DFT results

monoclinic HfO₂, Zr at the Hf position next to interstitial O, charge -1, spin 1/2, about C1 symmetry, nucleus: O with 2 O at 2.03 to 2.31 Å, 2 Hf at 2.10 to 2.18 Å and 1 Zr at 2.35 Å, part of the defect and with the most spin by HSE06 hybrid DFT (remark: this charge is never the stable one) => p-orbital spin population in the atom's PAW sphere 0.512 electrons
alpha-Al2O3 [R-3c], Y on Al's site next to Y on Al's site, charge +2, spin 1, about C1 symmetry, nucleus: O with 2 Al at 1.86 to 1.95 Å and 2 Y at 2.13 to 2.25 Å, 6.0 Å from the atom with the most spin by HSE06 hybrid DFT => p-orbital spin population in the atom's PAW sphere 0.248 electrons